Pd2Lu2Si (space group P4/mbm) was studied in PET-OMat-S (machine-learned potential), where its elastic constant C44 equals 44.45 GPa, its Poisson's ratio (Hill average) equals 0.353, its longitudinal speed of sound in a polycrystal equals 3.737 km/s, its transverse speed of sound in a polycrystal equals 1.782 km/s and its elastic Debye temperature equals 221.3 K.

Within SevenNet-l3i5 (machine-learned potential), GeSi5C5Sn (space group P3m1) is found to have an elastic constant C44 of 62.97 GPa, a Poisson's ratio (Hill average) of 0.299, a Vickers hardness (empirical estimate) of 11.40 GPa, a longitudinal speed of sound in a polycrystal of 7.879 km/s, a transverse speed of sound in a polycrystal of 4.219 km/s and an elastic Debye temperature of 600.0 K.